DFT results

r2SCAN+rVV10 gives Ga2CdSiAs4 (space group I-42m) a shallow-donor binding energy in the hydrogenic effective-mass approximation of 4.6 meV, an effective Bohr radius of a hydrogenic donor of 111.3 Å and an effective static dielectric constant seen by a point charge of 13.9.
r2SCAN gives TcMo2PaIn17O36 (space group P1) a calculated E_g of 1.19 eV.
r2SCAN gives the point defect H_i in Ta10Mg21N30 (space group P1) a volume change on inserting one H atom of -3.4 Å3 and a change in total magnetic moment of the cell on adding one H atom of 0.00 Bohr magnetons.
G0W0@r2SCAN predicts that LuTe2 (space group C2/m) (start: r²SCAN) has a minimum direct G0W0 band gap (r2SCAN starting point) of 1.74 eV and a difference between the direct and fundamental band gaps (G0W0 from r2SCAN) of 0.68 eV.
PBEsol predicts that the (11-21) face of Co3ScB2 (space group P6/mmm) (treated as non-magnetic) has a work function Φ of 4.66 eV.
band alignment in G0W0 (on r2SCAN's bands) predicts that the (001) face of Mg2Cs2SiSe (space group Pmma) has a quasiparticle ionisation energy (IE) from G_0W_0 of 1.93 eV and an electron affinity χ of the lowest-energy surface from G_0W_0 of 0.54 eV.
r2SCAN+rVV10 predicts that Cd2Sb2Se3S2 (space group R3m) has a magnetic moment per atom of 0.00 Bohr magnetons per atom.
r2SCAN gives Mn2GeO6 (space group Cmmm) a V/N of 9.2 Å³/atom.